{"formula": "InGaZnO₄ in a low-density amorphous state at 5.53 g/cm³", "case": "O atom (bonded to 2 In, 1 Ga and 1 Zn; to 2 In and 1 Ga without the defect; 3.41 Å from the defect) at interstitial H (charge -1; as a hydroxyl; nearest metals Ga at 2.4 Å, In at 2.8 Å, In at 2.8 Å, Ga at 2.9 Å and Zn at 2.9 Å)", "xc": "DFT-r2SCAN", "remark": "such values missed their lab check; a learned potential made the glass; it may ionize in a larger cell; metals trap two of the electrons, and in HSE06 such forms are almost never as stable as charge +1; includes a lasting rearrangement of the glass", "¹⁷O quadrupole coupling C_Q (eQV_zz/h) [MHz]": 4.05, "quadrupole asymmetry parameter η": 0.41}